Simulation summary

Crystal & Symmetry & Functional & Average volume per atom [Å3/atom] \\
\hline
TaHfN$_3$ & R3c & r2SCAN & 12.0 \\